Calculated properties

SnPt2Se6 [C2/m], two-dimensional structure, 2-layer by DFT (LDA) → valence band maximum below the vacuum level 5.35 eV
CuGaS2 [P3m1], (11-20) surface, 5.6 Å film by DFT (LDA) → valence band maximum below the vacuum level 5.61 eV
α-SnS [Pnma], sheet, 2 layers by HSE06@PBE → valence band maximum below the vacuum level 4.75 eV [measured: SnS (Pnma): ionisation energy = 4.71 eV (single crystal, 300 K, XPS)]
TiSnPtSe6 [Cm], two-dimensional structure, 3-layer by DFT-r2SCAN → valence band maximum below the vacuum level 5.67 eV
MgSnN2 [R3m], (11-20) surface, 6.8 Å film by r²SCAN+rVV10 → valence band maximum below the vacuum level 5.31 eV
LiGaAsI [R3m], (11-20) surface plane, 10.4 Å slab by HSE06@PBE → valence band maximum below the vacuum level 5.48 eV
ZrSSe [C2/m], two-dimensional structure, 1L by r²SCAN+D3(BJ) → valence band maximum below the vacuum level 6.20 eV
Ga5AlN6 [P31m], (10-10) surface, 14.4 Å film by DFT-PBE → valence band maximum below the vacuum level 5.90 eV
RbLuSe2 [R-3m], (11-20) surface plane, 8.3 Å slab by DFT-PBEsol → valence band maximum below the vacuum level 4.47 eV
Ca2NCl [R-3m], (11-20) surface plane, 10.9 Å slab by DFT-PBEsol → valence band maximum below the vacuum level 3.00 eV
Nb2Se3 [P21/m], (010) surface plane, 5.2 Å slab by DFT-r2SCAN → valence band maximum below the vacuum level 4.86 eV
NiO2, sheet, under -1.5% of biaxial strain in its plane by PBEsol+U → valence band maximum below the vacuum level 9.01 eV